Within r²SCAN+rVV10, a shorted FeCAP made of (001)-oriented Pca21 Hf₀.₅Zr₀.₅O₂ and (111)-oriented, titanium-terminated TiN electrodes (8 cation planes thick, ordered alloy, rock-salt TiN strained to fit the film, abrupt single-domain model, polarization counted from cubic fluorite, with 1/2 N added for each outermost cation at its top interface) (remark: not checked against measurements; a band edge is near the Fermi level in r2SCAN+rVV10, so carriers may spill into the film; electrons in the film probably pin an interface's barrier; such voltages were far off in lab checks, mostly with the wrong sign) is found to have a built-in potential V_bi (n-type Schottky barrier at the top electrode minus that at the bottom, at D = 0) of 0.13 V.

Within LDA on r²SCAN+rVV10 geometries, the short-circuited TiN(111)/wz-Al₀.₆₇Sc₀.₃₃N(0001)/TiN(111) heterostructure with each electrode terminated by its Ti plane (8 cation planes thick, ordered alloy with zigzag chains of the rarer cation, rock-salt TiN strained to fit the film, abrupt single-domain model, with Al in place of all the outermost cations at its top interface) (remark: not checked against measurements; the electrode is strained by up to 5.6%; such voltages were far off in lab checks, mostly with the wrong sign) is found to have a built-in potential V_bi (n-type Schottky barrier at the top electrode minus that at the bottom, at D = 0) of -0.04 V.

an MFM capacitor at 0 V (ferroelectric: Pca21 Hf₀.₅Zr₀.₅O₂ (111), both electrodes: Rh (111)) (6 cation planes thick, ordered alloy, fcc Rh strained to fit the film, abrupt single-domain model, polarization counted from cubic fluorite, with 1/2 N added for each outermost cation at its top interface) was studied in TASK on r²SCAN+rVV10 geometries (remark: not checked against measurements; such voltages were far off in lab checks, mostly with the wrong sign), where its built-in potential V_bi (n-type Schottky barrier at the top electrode minus that at the bottom, at D = 0) equals 0.42 V.

Within RPBE on r²SCAN+rVV10 geometries, a short-circuited metal-insulator-metal stack (metal: Mo(110), insulator: wurtzite Al₀.₆₇Sc₀.₃₃N(0001)) (8 cation planes thick, ordered alloy with zigzag chains of the rarer cation, bcc Mo strained to fit the film, single domain, with Mg in place of all the outermost cations at its top interface) (remark: not checked against measurements; an interface reacted; such voltages were far off in lab checks, mostly with the wrong sign) is found to have a built-in potential V_bi (n-type Schottky barrier at the top electrode minus that at the bottom, at D = 0) of 0.25 V.

a shorted FeCAP made of (111)-oriented Pca21 Hf₀.₅Zr₀.₅O₂ and Ru(0001) electrodes (6 cation planes thick, ordered alloy, hcp Ru strained to fit the film, abrupt single-domain model, polarization counted from cubic fluorite, with Zr in place of all the outermost cations at its top interface) was studied in PBEsol on r²SCAN+rVV10 geometries (remark: not checked against measurements; such voltages were far off in lab checks, mostly with the wrong sign), where its built-in potential V_bi (n-type Schottky barrier at the top electrode minus that at the bottom, at D = 0) equals 0.04 V.

a shorted FeCAP made of (001)-oriented Pca21 Hf₀.₅Zr₀.₅O₂ and W(110) electrodes (8 cation planes, ordered alloy film, bcc W strained in-plane to the film, monodomain with abrupt interfaces, P from cubic fluorite, top electrode's first atomic layer swapped entirely for Ru) was studied in r²SCAN+rVV10 (remark: not checked against measurements; an electrode reconstructed; such voltages were far off in lab checks, mostly with the wrong sign), where its built-in potential V_bi (n-type Schottky barrier at the top electrode minus that at the bottom, at D = 0) equals 0.35 V.

Within RPBE on r²SCAN+rVV10 geometries, a shorted FeCAP made of (001)-oriented Pca21 Hf₀.₅Zr₀.₅O₂ and Mo(110) electrodes (8 cation planes thick, ordered alloy, bcc Mo strained to fit the film, abrupt single-domain model, polarization counted from cubic fluorite, with Zn in place of all the outermost cations and 1 O removed for each outermost cation at its top interface) (remark: not checked against measurements; such voltages were far off in lab checks, mostly with the wrong sign) is found to have a built-in potential V_bi (n-type Schottky barrier at the top electrode minus that at the bottom, at D = 0) of 0.58 V.

a shorted FeCAP made of (001)-oriented Pca21 Hf₀.₅Zr₀.₅O₂ and (111)-oriented, tantalum-terminated TaN electrodes (8 cation planes thick, ordered alloy, rock-salt TaN strained to fit the film, abrupt single-domain model, polarization counted from cubic fluorite, with 1/2 N added for each outermost cation at its top interface) was studied in r²SCAN+rVV10 (remark: not checked against measurements; an electrode reconstructed; such voltages were far off in lab checks, mostly with the wrong sign), where its built-in potential V_bi (n-type Schottky barrier at the top electrode minus that at the bottom, at D = 0) equals -0.42 V.

Within LDA on r²SCAN+rVV10 geometries, an MFM capacitor at 0 V (ferroelectric: Pca21 Hf₀.₅Zr₀.₅O₂ (111), both electrodes: Pt (111)) (6 cation planes thick, ordered alloy, fcc Pt strained to fit the film, abrupt single-domain model, polarization counted from cubic fluorite, with 1/2 H added for each outermost cation at its top interface) (remark: not checked against measurements; an electrode reconstructed; such voltages were far off in lab checks, mostly with the wrong sign) is found to have a built-in potential V_bi (n-type Schottky barrier at the top electrode minus that at the bottom, at D = 0) of -0.22 V.

Within TASK on r²SCAN+rVV10 geometries, a shorted capacitor of polar (Pca21) Hf0.5Zr0.5O2 (001) between RuAl(110) electrodes (8 cation planes thick, ordered alloy, CsCl-type RuAl strained to fit the film, abrupt single-domain model, polarization counted from cubic fluorite, with 1/2 O added and 1/2 H added for each outermost cation at its top interface) (remark: not checked against measurements; such voltages were far off in lab checks, mostly with the wrong sign) is found to have a built-in potential V_bi (n-type Schottky barrier at the top electrode minus that at the bottom, at D = 0) of 0.06 V.

a shorted capacitor of tetragonal (P4mm) PbTiO3 (001) between Pt(001) electrodes (17 cation planes thick, ending in PbO, fcc Pt strained to fit the film, abrupt single-domain model, with Ba in place of all the outermost cations at its top interface) was studied in PBEsol on r²SCAN+rVV10 geometries (remark: not checked against measurements; carriers spilled into the film in r2SCAN+rVV10, so barriers and fields reflect a pinned band edge, not the interface; such voltages were far off in lab checks, mostly with the wrong sign), where its built-in potential V_bi (n-type Schottky barrier at the top electrode minus that at the bottom, at D = 0) equals -0.38 V.

Within LDA on r²SCAN+rVV10 geometries, a shorted FeCAP made of (001)-oriented Pca21 HfO₂ and Mo(110) electrodes (8 cation planes thick, bcc Mo strained to fit the film, abrupt single-domain model, polarization counted from cubic fluorite, with 1/2 O removed and 1/2 N added for each outermost cation at its top interface) (remark: not checked against measurements; such voltages were far off in lab checks, mostly with the wrong sign) is found to have a built-in potential V_bi (n-type Schottky barrier at the top electrode minus that at the bottom, at D = 0) of -0.25 V.